DFT results

HSE06 gives the iron–nitrogen complex (Fe_Ga–N_i) in GaN (charge 0, spin 2, about Cs symmetry, nucleus: Ga with 4 N at 1.93 to 1.96 Å, 3.18 Å from the atom with the most spin, mean of 2 alike) (remark: the isotropic part lacks core polarization) a smallest-magnitude principal value of the ⁶⁹Ga hyperfine tensor of 4.57 MHz, an intermediate-magnitude principal value of the ⁶⁹Ga hyperfine tensor of 5.40 MHz and a largest-magnitude principal value of the ⁶⁹Ga hyperfine tensor of 7.77 MHz.

HSE06 gives the beryllium–sulfur complex (Be_Ga–S_O) in monoclinic Ga2O3 (charge 0, spin 1/2, on the Ga site with 4 O at a mean 1.84 Å and the O site with 3 Ga at a mean 1.91 Å, about Cs symmetry, nucleus: Ga with 4 O at 1.83 to 1.87 Å, 3.25 Å from the atom with the most spin, mean of 2 alike) (remark: this charge is never the stable one; the isotropic part lacks core polarization) a smallest-magnitude principal value of the ⁶⁹Ga hyperfine tensor of -11.7 MHz, an intermediate-magnitude principal value of the ⁶⁹Ga hyperfine tensor of -12.5 MHz and a largest-magnitude principal value of the ⁶⁹Ga hyperfine tensor of -12.8 MHz.